Simulation summary

spinel Ni2GeO4, at 12 GPa | MS-B86bl | net spin moment: 0.57 Bohr magnetons per atom
Sr3BaS4 (P4/mmm) | GGA-PBEsol | Debye temperature derived from elastic moduli: 308.5 K